Calculated properties

compound, case, functional, remark, result
clean Mo(110) surface, "reaction Si(NCO)4 → Si(NCO)3* + NCO*, 1.12 nm² cell", rev-vdW-DF2//r²SCAN+rVV10, not checked against measurements, "reaction energy with the products still adsorbed, referenced to the separated reactants -4.56 eV"
N2H4(ads) → NH2NH(ads) + H(ads) on Ru(0001) at a NH precoverage of 5.9 nm⁻², 1.02 nm² cell, RPBE//rev-vdW-DF2, not checked against measurements, ΔE_rxn (species adsorbed separately) -0.38 eV
amorphous TiO2 with 4.1 OH per nm², "reaction O-H* + HfCl4 → O-HfCl3* + HCl at a full inhibitor layer of trimethoxy(propyl)silane (bound by Si(nPr)(OMe)3 + H* → SiC5H13O2* + CH4O; 2.0 per nm²), less one molecule per cell,, 1.46 nm² cell", optB88-vdW//r²SCAN+rVV10, not checked against measurements; one patch of a glass that a learned potential made, "reaction energy with the products still adsorbed, referenced to the separated reactants -1.24 eV; reaction energy between isolated reactants and isolated products -0.68 eV"
hydroxylated α-cristobalite SiO2(101) with 4.9 single silanols per nm², "reaction O-H* + O-HfCl3* → (O)2HfCl2* + HCl (later ligand exchange; following O-H* + HfCl4 → O-HfCl3* + HCl; the grafted Hf is bonded to one O and one OH of the surface), 1.63 nm² cell", RPBE//r²SCAN+rVV10, not checked against measurements, "overall reaction energy, products separated 0.22 eV; energy change of reaction up to the adsorbed products 0.36 eV; E_des (product) -0.13 eV"
surface step Al(Me-amd)(CH3)* → Al(CH3)* + Me-amd* on the Al/Ni-terminated NiAl(110) surface, "Me-amd: N,N'-dimethylacetamidinate", RPBE//rev-vdW-DF2, this method puts whole depositions too far uphill, ΔE_rxn (species adsorbed separately) 0.29 eV
reaction Ir(EtCp)* → Ir* + (EtCp)* on Ir(111), -, rev-vdW-DF2, this method puts whole depositions too far uphill, ΔE_rxn (species adsorbed separately) 0.68 eV
"SiFCH3(ads) → CH3(ads) + SiF(ads) on PtSi(011) with Si termination, axes b < a < c", -, RPBE//rev-vdW-DF2, not checked against measurements, ΔE_rxn (species adsorbed separately) -0.30 eV
surface reaction CH3CH2I_ads → CH2CH2I_ads + H_ads on single-crystal Ni(111), -, optB88-vdW//rev-vdW-DF2, not checked against measurements, ΔE_rxn (species adsorbed separately) 0.82 eV